Calculated properties

At the HSE level, CuIn2PSe2 [I-4m2] shows a computed least direct gap of 0.82 eV.